Computed values

According to r2SCAN molecular dynamics, the recoil ejection of F from the surface of reconstructed F-terminated a-HfO2 surface (individual trajectory of fluorine recoiling perpendicularly outward from 1.66 Å below the slab's highest atom, initial kinetic energy 10.02 eV, 2 F–Hf bonds to the surface, 0 K, 1.19 nm² cell) (remark: a learned potential made the glass) has a restoring force on F at 55.55 fs of 0.50 eV/Å and a restoring force on F at 68.13 fs of 0.37 eV/Å.